Calculated properties

amorphous SiO2 with 4.1 OH per nm², reaction O-H* + MoOCl4 → O-MoOCl3* + HCl, 1.45 nm² cell; r²SCAN+rVV10 (remark: this method missed its lab check on barriers; one patch of a glass that a learned potential made; the slab has a lower form); activation energy from the adsorbed state: 0.52 eV; transition-state energy referenced to the reactants at infinite separation: -0.44 eV
bare Si(001)-(2×1) surface with rebonded SB steps, reaction GeH4(g) → GeH3* + H* (dissociative adsorption) at two neighbouring rebonded atoms at a step's foot (bare Si and bare Si), 4.73 nm² cell; HSE06-D3(BJ)//r²SCAN+rVV10 (remark: r2SCAN+rVV10 missed its lab check on barriers; other bonds change too; the steps were kept buckled, though a level form with spins is lower in some methods); activation barrier relative to the adsorbed state: 0.31 eV
H-terminated Si(001)-(2×1), reaction SnH4(g) + H* → SnH3* + H2(g) (exchange with a surface group; the two bonds swap partners) at a surface Ge atom next to Ge, 2.36 nm² cell; ωB97M-V//r²SCAN+rVV10 with a CCSD(T) cluster correction (remark: not checked against measurements); activation barrier relative to the adsorbed state: 2.17 eV; apparent barrier referenced to separated reactants: 1.87 eV; E$_{a}$,rev (from adsorbed products): 2.62 eV; effective energy barrier including the desorption step (largest climb from any state to any later state): 2.17 eV
F-covered monoclinic HfO$_{2}$(-111), 18.3 F atoms/nm², ligand transfer F* + SiCl3(CH3) → Cl* + SiFCl2(CH3), which hands Cl to a top Hf atom (originally bonded to 5 F and 3 O), 1.31 nm² cell; rev-vdW-DF2//r²SCAN+rVV10 (remark: r2SCAN+rVV10 missed its lab check on barriers; the starting site has a lower form; the surface is metastable, as it has a lower form); activation barrier relative to the adsorbed state: 1.08 eV; energy of the TS referenced to the separated reactants: 0.71 eV; reverse activation barrier relative to the adsorbed products: 0.74 eV